First-principles data

Task: estimate the r2SCAN+rVV10 result for amorphous Ge41Sb27S25Te7 (remark: a learned potential made the glass).
Answer: density (d) 4.873 g/cc, elastic modulus (E) 37.660 GPa, mean coordination number 3.133, average distance between bonded atoms 2.557 Å and formation energy E_f -0.005 eV atom⁻¹

Q: What does r2SCAN+rVV10 give for amorphous B56Ca38Al6 oxide (remark: a learned potential made the glass)?
A: The mass per unit volume is 2.72 g/cc.

Task: estimate the r2SCAN+rVV10 result for a-B₂O₃-TiO₂-SiO₂-Al₂O₃ (25.8 mol% TiO₂, 22.7 mol% SiO₂ and 4.5 mol% Al₂O₃, balance B₂O₃) (remark: a learned potential made the glass).
Answer: density (d) 2.320 g/cc, elastic modulus (E) 42.967 GPa, average cation CN 3.559, average distance between bonded atoms 1.546 Å and formation energy E_f -2.756 eV atom⁻¹

Q: What does r2SCAN give for Co₆₅Ni₂₀P₁₅ metallic glass (remark: a learned potential made the glass; some cells are partly ordered)?
A: The mass per unit volume is 8.31 g/cc.